Calculated properties

Experiment gives ZnO (P63mc) a = 3.249, c = 5.207 Å (wurtzite, 300 K) and a density of 5.68 g/cm³ (zincite, specific gravity). According to PBE+D3(BJ), wurtzite ZnO in P63mc has an a-axis length of 3.255 Å, a length of lattice vector c of 5.256 Å, a crystal density of 5.602 g/cc, an average nearest-neighbor distance of 1.984 Å and a shortest interatomic distance involving Zn of 1.984 Å. At the r²SCAN level, CsKMgSe2 in No. 115 shows an a-axis length of 4.854 Å, a length of lattice vector c of 7.263 Å, a crystal density of 3.437 g/cc, an average nearest-neighbor distance of 2.998 Å, a min. K–1NN distance of 3.359 Å and a longest K–X distance (X = first-shell neighbor) of 3.432 Å. According to PBE, an isolated sheet of PbO has an a-axis length of 4.048 Å, an average nearest-neighbor distance of 2.352 Å, a thickness d from the bottommost to the topmost atom of 2.396 Å, a min. Pb–1NN distance of 2.352 Å and a longest Pb–X distance (X = first-shell neighbor) of 2.352 Å. As measured, Sb2Se3 (Pnma) at ambient pressure has a density of 5.81 g/cm³ (300 K). At the PBE+D3(BJ) level, Sb2Se3 in No. 15 (pressurized to 2 GPa) shows an a-axis length of 10.01 Å, a lattice parameter b of 7.340 Å, a length of lattice vector c of 7.104 Å, a crystal density of 6.415 g/cc, an average nearest-neighbor distance of 2.680 Å and an average nearest-neighbor distance at the 8-coordinate Se site of 3.223 Å. At the PBEsol level, Y2InN3 in No. 164 (pressurized to 10 GPa) shows an a-axis length of 3.362 Å, a length of lattice vector c of 7.965 Å, a crystal density of 7.130 g/cc and an average nearest-neighbor distance of 2.342 Å. According to r²SCAN, HfTaNb4N6 in No. 6 (under uniaxial strain of -2.4% in the [010] direction) has an a-axis length of 2.922 Å, a lattice parameter b of 5.589 Å, a length of lattice vector c of 7.963 Å, a crystal density of 10.59 g/cc, an average nearest-neighbor distance of 2.195 Å and a min. Nb–1NN distance of 2.180 Å. At the PBEsol level, HfZr3Se8 in No. 123 (pressurized to 5 GPa) shows an a-axis length of 4.524 Å, a length of lattice vector c of 12.79 Å, a crystal density of 6.873 g/cc, an average nearest-neighbor distance of 2.767 Å and an average nearest-neighbor distance at the 4-coordinate Se site of 2.770 Å. According to r²SCAN, Pd6GeSi2 in No. 174 (under uniaxial strain of +1% in the [0001] direction) has an a-axis length of 6.530 Å, a length of lattice vector c of 3.535 Å, a crystal density of 9.761 g/cc, an average nearest-neighbor distance of 2.482 Å, a min. Pd–1NN distance of 2.431 Å and a longest Pd–X distance (X = first-shell neighbor) of 2.938 Å.